Computed values

rVV10 gives an ultrathin sheet of HfNb2Te6 (space group C2/m, #12) (1 layer) a D(E) averaged from about 0.2 eV below to about 0.2 eV above EF of 0.739 states/eV per atom.